Simulation summary

hybrid DFT (HSE06) gives neutral vanadium on the Li site (next to 4 Li, 4 N and 2 V) in Li₇VN₄ (P4₂/nmc, No. 137) (48 atoms per supercell) a theoretical gap between filled and empty levels of 2.031 eV.
hybrid DFT (HSE06) gives a neutral Ge monovacancy (V_Ge) (site 4 of 8) in Sn₃Ge₄ (Cm, No. 8) (42 atoms per supercell) a theoretical gap between filled and empty levels of 0.000 eV.
PBE0 predicts that Sb on the S site (Sb_S) in ordered GaTe₀.₂₅Se₀.₅S₀.₂₅ (P3m1, No. 156) (site fraction 1/4) has a theoretical gap between filled and empty levels of 0.000 eV.
DFT (r2SCAN) gives P on the Te site (P_Te) in In₄BiTe₂ (I4₁/amd, No. 141) (site fraction 1/8) a theoretical gap between filled and empty levels of 0.000 eV.
HISS+SOC predicts that Pb₂SnSTe₂ (P3̄m1, No. 164) has a theoretical gap between filled and empty levels of 0.058 eV.
hybrid DFT (HSE06) gives Ge on the Ga site (Ge_Ga) (site 2 of 2) in ordered In₀.₂Ga₀.₈As₀.₄Sb₀.₆ (F222, No. 22) (site fraction 1/12) a theoretical gap between filled and empty levels of 0.000 eV.
hybrid DFT (HSE06) predicts that Pb on the Na site (Pb_Na) in ordered Cs₀.₅K₀.₅NaTe (C2/m, No. 12) (site fraction 1/8) has a theoretical gap between filled and empty levels of 1.288 eV, a net spin moment of the cell of 1 μB and a largest spin moment on one atom of 0.292 μB.
DFT-PBEsol gives Pb on the vanadium site (Pb_V) in Ca₃VN₃ (Cmcm, No. 63) (site fraction 1/4) a theoretical gap between filled and empty levels of 0.000 eV.
rVV10 gives P on the Se site (P_Se) (site 5 of 8) in ZrSn₄S₂Se₈ (P3m1, No. 156) (site fraction 1/24) a theoretical gap between filled and empty levels of 0.000 eV.
DFT (r2SCAN) predicts that CaSn₃Se₄ (Cmmm, No. 65) has a theoretical gap between filled and empty levels of 0.000 eV.
DFT-PBEsol predicts that Al substituting for Sn (site 2 of 2) in HgZnSn2Sb4 (I-4) (1 in 8) has a theoretical gap between filled and empty levels of 0.000 eV.
hybrid DFT (HSE06) gives P on the S site (P_S) (next to 3 Ba and 3 Ca) in Ba₂CaS₃ (P3̄m1, No. 164) (site fraction 1/12) a theoretical gap between filled and empty levels of 1.254 eV, a net spin moment of the cell of 1 μB and a largest spin moment on one atom of 0.319 μB.
DFT-PBEsol predicts that a neutral N monovacancy (V_N) (site 2 of 4) in Ba₂NbN₃ (C2/c, No. 15) (24 atoms per supercell) has a theoretical gap between filled and empty levels of 0.000 eV.
DFT (r2SCAN) gives Si₇Ge₃Sn₄ (P1, No. 1) a theoretical gap between filled and empty levels of 0.000 eV.
mBEEF predicts that a neutral O interstitial in In2GaSb3 (P21) (24-atom cell) (remark: doubtful: the k-points may have missed a band edge, or a crossing of bands) has a theoretical gap between filled and empty levels of 0.081 eV.
vdW-DF2 predicts that P on the Se site (P_Se) (site 1 of 2) in ordered AgGaSe₁.₅Te₀.₅ (C2, No. 5) (site fraction 1/12) has a theoretical gap between filled and empty levels of 0.000 eV.
hybrid DFT (HSE06) gives a neutral Ga self-interstitial (Gaᵢ) in ordered In₀.₈₇₅Ga₀.₁₂₅As₀.₈₇₅Sb₀.₁₂₅ (Cm, No. 8) (32 atoms per supercell) a theoretical gap between filled and empty levels of 0.000 eV.
vdW-DF2 predicts that Si on the Cu site (Si_Cu) in stannite-type Cu₂ZnSnSe₄ (12.5% Si doping) has a theoretical gap between filled and empty levels of 0.000 eV.
PBEsol+U predicts that Co on the Li site (Co_Li) in ilmenite-type LiNbO₃ (25% Co doping) has a theoretical gap between filled and empty levels of 0.445 eV.
N12 gives In₄N₂PAs (Pmm2, No. 25) a theoretical gap between filled and empty levels of 0.000 eV.
hybrid DFT (HSE06) gives Pb substituting for V (site 1 of 2) in V2CrGaO6 (R3) (1 in 8) a theoretical gap between filled and empty levels of 0.937 eV, a net spin moment of the cell of 1 μB and a largest spin moment on one atom of 2.546 μB.
hybrid DFT (HSE06) gives a neutral H interstitial in NaLa2FeO6 (R-3) (30-atom cell) a theoretical gap between filled and empty levels of 1.125 eV, a net spin moment of the cell of 8 μB and a largest spin moment on one atom of 2.779 μB.
TM predicts that Bi on the In site (Bi_In) in Ti₃InN (Pm3̄m, No. 221) (site fraction 1/8) (remark: doubtful: the moment doesn't fit the electron count, so bands are partly filled on this k-mesh) has a theoretical gap between filled and empty levels of 0.000 eV.
hybrid DFT (HSE06) gives Si on the B site (Si_B) in In₂AlBAs₄ (Amm2, No. 38) (site fraction 1/4) (remark: doubtful: a missing or small moment may come from starting with too little spin, or none) a theoretical gap between filled and empty levels of 0.000 eV, a net spin moment of the cell of 0.000 μB and a largest spin moment on one atom of 0.000 μB.
HSE06+D3(BJ) predicts that neutral In on the Se site (In_Se) (site 1 of 4) in ordered In₀.₅Ga₀.₅Se (P6̄m2, No. 187) (48 atoms per supercell) has a theoretical gap between filled and empty levels of 0.000 eV and a largest spin moment on one atom of 0.082 μB.
hybrid DFT (HSE06) gives Sn on the Sb site (Sn_Sb) (site 2 of 5) in In₂Ga₄PSb₅ (P3m1, No. 156) (5% Sn doping) a theoretical gap between filled and empty levels of 0.000 eV.
hybrid DFT (HSE06) predicts that Sb on the Co site (Sb_Co) in CuCoSnS₄ (Imma, No. 74) (site fraction 1/4) (remark: doubtful: the moment doesn't fit the electron count, so bands are partly filled on this k-mesh) has a theoretical gap between filled and empty levels of 0.000 eV, a net spin moment of the cell of 0.500 μB and a largest spin moment on one atom of 0.818 μB.
hybrid DFT (HSE06) predicts that Sb substituting for Se in Cd2Zn2S3Se (P2) (1 in 4) has a theoretical gap between filled and empty levels of 0.770 eV, a net spin moment of the cell of 1 μB and a largest spin moment on one atom of 0.278 μB.
DFT-PBEsol predicts that SnGe₉Si₂ (P4̄m2, No. 115) has a theoretical gap between filled and empty levels of 0.024 eV.
vdW-DF predicts that Mn on the Co site (Mn_Co) in AuCoS₂ (R3̄m, No. 166) (site fraction 1/7) (remark: doubtful: the moment doesn't fit the electron count, so bands are partly filled on this k-mesh) has a theoretical gap between filled and empty levels of 0.000 eV.
DSH predicts that Sb on the Si site (Sb_Si) in BaUSi₂O₈ (Cmcm, No. 63) (site fraction 1/4) has a theoretical gap between filled and empty levels of 3.647 eV, a net spin moment of the cell of 1 μB and a largest spin moment on one atom of 0.317 μB.
hybrid DFT (HSE06) gives neutral As on the Au site (As_Au) in AuSnAs (P1, No. 1) (36 atoms per supercell) a theoretical gap between filled and empty levels of 0.130 eV.